MoSn2 in P6222, +1.6% biaxial strain in the (0001) plane, other dimensions held | PBEsol (remark: without LO-TO splitting) | top zone-centre optical mode: 205 1/cm